Simulation summary

At the r²SCAN+rVV10 level, InSn2Bi (P4/mmm) shows an energy width ΔE of the hyperbolic window of 0.00 eV and a mean interband ε″ (800–2500 nm) of 49. According to r2SCAN, Y₂RhPd (P4/mmm) has an energy width ΔE of the hyperbolic window of 0.00 eV and a mean interband ε″ (800–2500 nm) of 25. At the r2SCAN level, PdSn₃ (Cmce) shows an energy width ΔE of the hyperbolic window of 0.00 eV and a mean interband ε″ (800–2500 nm) of 66. According to r2SCAN, Zr4N3S (P63/mmc) has an energy width ΔE of the hyperbolic window of 0.00 eV and a mean interband ε″ (800–2500 nm) of 40. At the r²SCAN+rVV10 level, AgBi₂GeTe₄ (P2/m) shows an energy width ΔE of the hyperbolic window of 0.00 eV and a mean interband ε″ (800–2500 nm) of 28. At the r2SCAN level, YMgZn₁₀ (Pmmm) shows an energy width ΔE of the hyperbolic window of 0.00 eV and a mean interband ε″ (800–2500 nm) of 44. At the r2SCAN level, Y₂PtIn₃ (Pmm2) shows an energy width ΔE of the hyperbolic window of 0.00 eV and a mean interband ε″ (800–2500 nm) of 27. At the r2SCAN level, Zr2Pd2CuAuIn2 (P-4m2) shows an energy width ΔE of the hyperbolic window of 0.00 eV and a mean interband ε″ (800–2500 nm) of 25. At the r2SCAN level, CaCu2Al2 (P4/nmm) shows an energy width ΔE of the hyperbolic window of 0.00 eV and a mean interband ε″ (800–2500 nm) of 34. At the r2SCAN level, Pt₂Ga (Pnma) shows an energy width ΔE of the hyperbolic window of 0.00 eV and a mean interband ε″ (800–2500 nm) of 39. At the r2SCAN level, Ti₆GaP₂ (P6̄2m) shows an energy width ΔE of the hyperbolic window of 0.00 eV and a mean interband ε″ (800–2500 nm) of 38. According to r2SCAN, Ba₂Pt₄Zn₃In (P4̄m2) has an energy width ΔE of the hyperbolic window of 0.00 eV and a mean interband ε″ (800–2500 nm) of 33. According to r2SCAN, Sr₂InGe₂ (P4/mbm) has an energy width ΔE of the hyperbolic window of 0.00 eV and a mean interband ε″ (800–2500 nm) of 26. According to r2SCAN, ScAg6Zn5 (Cmmm) has an energy width ΔE of the hyperbolic window of 0.00 eV and a mean interband ε″ (800–2500 nm) of 54. According to r2SCAN, Ti2AgAl3 (R-3m) has an energy width ΔE of the hyperbolic window of 0.00 eV and a mean interband ε″ (800–2500 nm) of 35. According to r2SCAN, LaMg₄Zn₈ (I4/mmm) has an energy width ΔE of the hyperbolic window of 0.00 eV and a mean interband ε″ (800–2500 nm) of 62. According to r2SCAN, BaAu₆Ga₂Ge₂ (P1̄) has an energy width ΔE of the hyperbolic window of 0.00 eV and a mean interband ε″ (800–2500 nm) of 37. At the r2SCAN level, Ni₁₂GaB₅ (Immm) shows an energy width ΔE of the hyperbolic window of 0.00 eV and a mean interband ε″ (800–2500 nm) of 58. At the r2SCAN level, Pd₅AgP₂ (Immm) shows an energy width ΔE of the hyperbolic window of 0.00 eV and a mean interband ε″ (800–2500 nm) of 37. At the r2SCAN level, Cu₂InSn₂ (C2/c) shows an energy width ΔE of the hyperbolic window of 0.00 eV and a mean interband ε″ (800–2500 nm) of 79. According to r2SCAN, PtAg₂Zn₃ (Cmmm) has an energy width ΔE of the hyperbolic window of 0.00 eV and a mean interband ε″ (800–2500 nm) of 29. According to r2SCAN, La₂CuGaAl₆ (P4mm) has an energy width ΔE of the hyperbolic window of 0.00 eV and a mean interband ε″ (800–2500 nm) of 49. According to r2SCAN, CoZn (P4/nmm) has an energy width ΔE of the hyperbolic window of 0.00 eV and a mean interband ε″ (800–2500 nm) of 26. According to r2SCAN, Ca₄ScZn₅ (P4/mmm) has an energy width ΔE of the hyperbolic window of 0.00 eV and a mean interband ε″ (800–2500 nm) of 20. At the r2SCAN level, Ta₄Nb₃Mo₄ (C2/m) shows an energy width ΔE of the hyperbolic window of 0.00 eV and a mean interband ε″ (800–2500 nm) of 41. At the r2SCAN level, HfZrCSe (P3̄m1) shows an energy width ΔE of the hyperbolic window of 0.00 eV and a mean interband ε″ (800–2500 nm) of 30. According to r2SCAN, LaPd5Sb2 (Immm) has an energy width ΔE of the hyperbolic window of 0.00 eV and a mean interband ε″ (800–2500 nm) of 38. At the r2SCAN level, Sr₂Pd₄AuAs₃ (P4̄m2) shows an energy width ΔE of the hyperbolic window of 0.00 eV and a mean interband ε″ (800–2500 nm) of 25. According to r²SCAN+rVV10, Cs3Ag2BaBr9 (P-3m1) has an energy width ΔE of the hyperbolic window of 0.00 eV and a mean interband ε″ (800–2500 nm) of 6.1. At the r2SCAN level, Ni2GaGe (P21) shows an energy width ΔE of the hyperbolic window of 0.00 eV and a mean interband ε″ (800–2500 nm) of 29. According to r2SCAN, Ni₉GaSb₂ (P4/mmm) has an energy width ΔE of the hyperbolic window of 0.00 eV and a mean interband ε″ (800–2500 nm) of 54. At the r2SCAN level, LaPt3Al2 (Cmcm) shows an energy width ΔE of the hyperbolic window of 0.00 eV and a mean interband ε″ (800–2500 nm) of 44.